First-principles data

Formula, Symmetry, Method, Result
Ba2Ag5BiSe2S4, "C2/m, monoclinic", r2SCAN, mean atomic volume 24.6 Å³/atom
magnesium scandium germanide Mg2ScGe, "P4/mmm, tetragonal", HSE06, lowest zone-center optical phonon frequency (negative if imaginary) 147.8 1/cm